DFT results

[r2SCAN meta-GGA] rhombohedral SrNi2Ir [R-3m]: optical dielectric constant (real part, 633 nm) = -5.3, imaginary part of the dielectric constant at a wavelength of 633 nm = 20
[r²SCAN+U] Ca3EuCl4F4 [P4mm]: mean Eu spin moment together with the spin it induces in its surroundings = 6.99 Bohr magnetons
[r2SCAN meta-GGA] hexagonal Ba3Sr2Al5Sn [P-6m2]: computed fundamental gap including spin–orbit effects = 0.00 eV
[r2SCAN meta-GGA] hexagonal SrIr3Ge2 [P6/mmm]: E_f = -0.6 eV atom⁻¹
[r2SCAN meta-GGA] orthorhombic Mg2FeB6 [Pbam]: free-carrier plasma frequency = 2.56 eV, root mean square (RMS) electron velocity on the Fermi surface = 3.35 ×10⁵ m/s, resistivity–mean free path product (ρλ) = 26.3 ×10⁻¹⁶ Ω m², lowest free-carrier plasma energy = 1.18 eV, maximum Drude plasma frequency = 4.00 eV, best-axis ρλ = 11.1 ×10⁻¹⁶ Ω m²
[r2SCAN meta-GGA] orthorhombic Sc4BS3 [Cmmm]: reflectance at a wavelength of 450 nm = 29 %, reflectance at a wavelength of 550 nm = 34 %, reflectance at a wavelength of 633 nm = 36 %, reflectance at a wavelength of 650 nm = 37 %
[r²SCAN + spin-orbit coupling] RbLi2Mg2F7 [I4/mmm]: r²SCAN energy gap with spin-orbit interaction = 8.38 eV
[r²SCAN+rVV10] monoclinic AsSF [P2_1/m]: effective mass of holes at 20° to the ab-plane normal = 0.65 m_e, hole eff. mass (b direction) = 2.1 m_e, hole effective mass at 20° from the a axis = 7.9 m_e
[r²SCAN+rVV10] tetragonal K2CuAuBr6 [I4/mmm]: Cu NQCC (absolute value) = 24.5 MHz, highest Cu NQR frequency = 12.2 MHz
[HSE06 hybrid DFT] orthorhombic Na8Sb2Se [Immm]: computed Eg^dir = 0.98 eV, computed fundamental gap including spin–orbit effects = 0.86 eV, computed direct band gap with SOC = 0.87 eV
[r2SCAN meta-GGA] tetragonal La2Pd4AlSn3 [P-4m2]: electric field gradient Vzz at La = 3.39 ×10²¹ V/m², EFG asymmetry parameter η at the La site = 0.58, La NQCC (absolute value) = 16.9 MHz, highest La NQR frequency = 3.50 MHz, electric field gradient Vzz at Al = -1.12 ×10²¹ V/m², EFG asymmetry parameter η at the Al site = 0.00
[r2SCAN meta-GGA] triclinic K4(O2)F6 [P-1]: E above hull = 72 meV/atom, E_coh per atom = 3.13 eV atom⁻¹, density ρ = 2.17 g/cm^3
[r²SCAN shifted to the HSE06 gap] orthorhombic Ca(HF2)F [Cmce]: n (E ∥ a, λ = 589 nm) = 1.42, refractive index along the b axis at 589 nm = 1.49, nc(589 nm) = 1.46
[r2SCAN meta-GGA] orthorhombic Ni5Ga3 [Cmmm]: computed energy band gap = 0.0 eV
[r2SCAN meta-GGA] tetragonal MgMnPdPt [I-4m2]: logarithmic volume derivative of the magnetic moment = 0.33, bulk modulus of elasticity = 137 GPa
[r2SCAN meta-GGA] tetragonal LaHfPd2 [P4/mmm]: mean La Bader volume = 23.0 Å3, mean Hf Bader volume = 13.7 Å3, mean Pd Bader volume = 24.0 Å3